Formula  Space group  Method  Average distance from the S site to its 4 nearest neighbors [Å]
CdMnS2  Cm  r2SCAN  2.483
CdHgS2  Cm  PBEsol  2.533